CuBrCl (P2/m) by r²SCAN+D3(BJ) (remark: doubtful) → highest zone-centre vibration of the computed cell 303.2 cm⁻¹
Ba2CaO6Sr3 (C2/m) by r²SCAN+D3(BJ) → highest zone-centre vibration of the computed cell 410.2 cm⁻¹
Fe3RuSi4 (Im-3m) by DFT (LDA) → highest zone-centre vibration of the computed cell 425.6 cm⁻¹, energy of mixing from FeSi and RuSi in the Pm-3m structure 62.42 meV/atom
AlBi2O6Sc (R3) by hybrid DFT (HSE06) → highest zone-centre vibration of the computed cell 724.1 cm⁻¹, energy of mixing from BiAlO3 and BiScO3 in the R3c structure 11.80 meV/atom
Cr3Rb3SSe5 (Cm) by hybrid DFT (HSE06) → highest zone-centre vibration of the computed cell 295.8 cm⁻¹, largest spin moment on one atom 3.156 μB, energy of mixing from RbCrSe2 and RbCrS2 in the R3m structure 3.423 meV/atom
BrClIRb (R3m) by r²SCAN+D3(BJ)-ATM → highest zone-centre vibration of the computed cell 232.6 cm⁻¹
AgAuCs6O2 (P-6m2) by r²SCAN+D4 → highest zone-centre vibration of the computed cell 322.0 cm⁻¹, energy of mixing from Cs3AuO and Cs3AgO in the P63/mmc structure 1.350 meV/atom
Cs3NaO8W2 (P-3m1) by DFT (r2SCAN) → highest zone-centre vibration of the computed cell 939.1 cm⁻¹